{"compound": "NiRhF6", "space_group": "P312, no. 149", "method": "GGA-PBEsol", "bulk modulus [GPa]": 77}